Calculated properties

PBEsol on HSE06 geometries gives the $\mathrm{Ta_{Sn}}$–$\mathrm{Zn_{Sn}}$ center in cassiterite (tin(IV) oxide) (charge +1, spin 1, about C1 symmetry, nucleus: Ta with 6 O at 1.86 to 2.09 Å, part of the defect, 4.9 Å from the atom with the most spin) (remark: transition-metal guests' couplings missed their lab check; not a gapped ground state in this method; the isotropic part lacks core polarization) an axial ¹⁸¹Ta hyperfine coupling b (A∥ = a + 2b) of -0.09 MHz.
hybrid DFT (HSE06) predicts that the $\mathrm{La_{Hf}}$–$\mathrm{Ta_{Hf}}$ center in monoclinic hafnium(IV) oxide (space group P2$_{1}$/c, No. 14) (charge +1, spin 1/2, about C1 symmetry, nucleus: Ta with 7 O at 1.89 to 2.23 Å, part of the defect, 3.91 Å from the atom with the most spin) (remark: transition-metal guests' couplings missed their lab check; the isotropic part lacks core polarization; in a test radical the isotropic part was over 25% off the all-electron value) has an axial ¹⁸¹Ta hyperfine coupling b (A∥ = a + 2b) of 0.10 MHz.